DFT results

At the HSE06-D3(BJ)//r2SCAN+rVV10 with a CCSD(T) cluster correction level, the etch step (*Si)SiCl3 + HCl(g) → *SiH + SiCl4(g) (HCl breaking the last Si-Si back bond; once the site has reacted with 2 HCl) on Si0.5Ge0.5(100)-(2×1) surface, each dimer atom capped by one Cl (A = 1.22 nm² per surface cell) (remark: r2SCAN+rVV10 missed its lab check on barriers; a higher saddle may lie on the way; a lower path may exist; includes the strain of a crowded layer; one random arrangement of the alloy) shows a ΔE‡ relative to the adsorbed state of 2.22 eV, a ΔE_TS (relative to the separated reactants) of 2.04 eV, a reverse barrier from the adsorbed products of 3.94 eV and an effective barrier including desorption, defined as the largest rise from any state to a later state of 2.22 eV. At the ωB97M-V/SMD//B3LYP-D4 level, the process H2O + Si(OH)3(CH2CH2SiH3) → SiH3(CH2CH3) + Si(OH)4 in the aqueous phase (pure water as a continuum only, non-dissociated solutes at 1 mol/L) (remark: checked against only a few measurements) shows a Gibbs free energy of reaction at 25 °C of -108.4 kJ mol⁻¹ and a ΔE_rxn (electronic) of -95.1 kJ mol⁻¹. According to PBEsol on rescaled r2SCAN geometries, a free-standing (001) slab, 0.21 nm thick, of TiSi2 (space group Fddd) (1 monolayer at 300 K, current in the [100] direction, setting with a shortest and c longest) (remark: not checked against measurements) has a ballistic electrical conductance per unit transverse length of 4.36 G₀/nm, a specific ballistic conductance G_b/A of 1.59 ×10¹⁵ S/m², a ballistic G/A as a fraction of the bulk value of 2.37, a (σ/τ)/(σ/τ)_bulk at equal constant τ of 2.53 and a ratio of majority-spin to total ballistic conductance of 47 %. According to PBE0-D3(BJ)//ωB97X-D3(BJ), the gas-phase dissociation WO2I → WOI + O (remark: not checked against measurements) has a bond dissociation energy D_0 of 6.92 eV. At the HSE06 on r2SCAN geometries level, an In atom (bonded to 6 O; 3.36 Å from the defect) at interstitial H (charge -1; as a hydroxyl; nearest metals Zn at 2.3 Å, Ga at 2.5 Å, In at 2.5 Å, Zn at 2.7 Å and Ga at 2.8 Å) in amorphous 4:1:1 indium-gallium-zinc oxide (remark: such values missed their lab check, which had only other elements; a learned potential made the glass; it may ionize in a larger cell; metals trap two of the electrons, and in HSE06 such forms are almost never as stable as charge +1) shows a ¹¹⁵In NQCC (C_Q) of -183 MHz. According to GGA-PBEsol, TiN (space group Fm-3m) (under uniaxial tension along [110], all other stress components relaxed) (remark: past the first instability in r2SCAN) has a true axial stress σ_t under 30% tensile strain of 58.1 GPa, a true axial stress σ_t under 32.5% tensile strain of 58.6 GPa, a true axial stress σ_t under 35% tensile strain of 58.9 GPa, a true axial stress σ_t under 37.5% tensile strain of 58.7 GPa, a true axial stress σ_t under 40% tensile strain of 58.2 GPa and a true axial stress σ_t under 42.5% tensile strain of 57.3 GPa. At the LDA on r2SCAN+rVV10 geometries level, a freestanding (100)-oriented tetragonal ZrO2 (P42/nmc) thin film with a thickness of 8 cation layers (top and bottom surfaces each with 1 NH3 added per 37 Å², Miller indices of the 3.6 × 3.6 × 5.2 Å cell) (remark: not checked against measurements; it may have no barrier to the lower form; only metastable) shows a γ_surf (mean of both faces, relative to the crystal and free NH3 at 0 K) of 1.08 J m-2 and an energy above the monoclinic bulk (space group P21/c), with NH3 referenced to the free molecule at 0 K of 368.7 meV per cation. At the transition-state theory on rev-vdW-DF2//r2SCAN+rVV10 level, the ligand transfer O* + TiF4 → O-TiF3* + F*, which hands F to a top Hf atom (originally bonded to 6 O) on bare m-HfO2(-111) surface (A = 1.31 nm² per surface cell) (remark: not checked against measurements; a higher saddle may lie on the way; the barrier may be largely the molecule's release from another site) shows a log10 k (k in s⁻¹) at 150 °C, starting from the adsorbed state of 11.0, a log10 k (k in s⁻¹) at 250 °C, starting from the adsorbed state of 11.5 and a log10 k (k in s⁻¹) at 350 °C, starting from the adsorbed state of 11.9. At the ωB97M-V//r2SCAN+rVV10 level, the reaction O-H* + HfCl4 → O-HfCl3* + HCl at a full inhibitor layer of bis(dimethylamino)dimethylsilane (bound by SiMe2(NMe2)2 + H* → SiC4H12N* + C2H7N; 3.1 per nm²) on amorphous Ta2O5 with 4.7 OH per 100 Å² of surface (slab cell with a surface area of 1.27 nm²) (remark: not checked against measurements; one patch of a glass that a learned potential made; the separated products may be too high; the slab has a lower form) shows a ΔE_rxn (separated reactants → separated products) of 0.53 eV. According to r²SCAN, a F-on-O substitution adjacent to a C-on-Si substitution in low quartz (SiO2) (defect charge of +1) (remark: such values missed their lab check) has an initial-state O 1s core-level binding energy shift relative to the pristine crystal for an atom 4.0 Å from the defect center of 0.64 eV, an initial-state O 1s core-level binding-energy shift relative to the perfect crystal (single atom 4.2 Å from the defect center, lower value of the 2 inequivalent sites at that distance) of 0.86 eV and an O 1s BE shift vs. defect-free bulk in the initial-state approximation (single atom 4.2 Å from the defect centre, higher-valued of 2 environments at this distance) of 1.07 eV. According to RPBE, a near-interfacial regular In-O bond in model 2 of the amorphous SiO2/InGaZnO4 stack, both layers being amorphous (0.4 Å into the amorphous SiO2 from interface 1, total charge 0, reaction: among the atoms of In-O + H2, a step that breaks H-H and forms In-H and O-H) (remark: one path at one site in one model; a more direct path may be much lower; not checked against measurements) has a forward activation energy of 1.63 eV and a reverse energy barrier of 0.21 eV. According to LAK on r2SCAN geometries, an In atom (bonded to 5 O; to 4 O without the defect; 2.76 Å from the defect) at interstitial H (charge -1; as a hydroxyl; nearest metals Ga at 2.4 Å, In at 2.8 Å, In at 2.9 Å, In at 3.1 Å and Ga at 3.1 Å) in amorphous 3:2:1 indium-gallium-zinc oxide (remark: such values missed their lab check, which had only other elements; a learned potential made the glass; metals trap two of the electrons, and in HSE06 such forms are almost never as stable as charge +1; includes a lasting rearrangement of the glass; the sign means little, as η is near 1) has a ¹¹⁵In NQCC (C_Q) of 207 MHz.